Calculated properties

We ran r²SCAN on dinickel germanide (Ni2Ge) (P4/nmm) and found that its spectral extent of optical hyperbolicity is 0.00 eV and its mean interband ε″ (800–2500 nm) is 52.